At the rev-vdW-DF2 level, the reaction Mo(CH2CHCH2)Cp(CO)2* → Mo(cyclo[CCHCHCHCH])(CH2CHCH2)(CO)2* + H* on Mo(110) precovered with 9.1 NH per nm² (1.75 nm² surface supercell) (remark: the layer has a lower arrangement that the search missed; the barrier may be too high, as the path starts above the reactants' lowest state; the layer rearranges into a higher form than its reference, and a lower one may exist) shows a breaking C-H bond distance at the TS of 1.41 Å, a magnitude of the TS imaginary frequency with the slab atoms held fixed of 893 cm⁻¹, a net charge on the adsorbate at the saddle point (Bader partitioning) of -2.67 e and an E_ZPE(TS) − E_ZPE(IS) of -0.19 eV.

At the rev-vdW-DF2 level, Rh(100): cyclo[CCCH₂CHCHCHCHCH]* → cyclo[CCCH₂CHCCHCHCH]* + H* shows a breaking C-H bond distance at the TS of 1.62 Å, a magnitude of the TS imaginary frequency with the slab atoms held fixed of 805 cm⁻¹, a net charge on the adsorbate at the saddle point (Bader partitioning) of -0.51 e and an E_ZPE(TS) − E_ZPE(IS) of -0.15 eV.